Computed values

According to WC, Hg₂SiSe₂S₂ (No. 1) (remark: doubtful: it includes the strain energy of another functional's geometry) has an energy of mixing from Hg2SiS4 and Hg2SiSe4 in the I-4 structure of 1.173 meV/atom.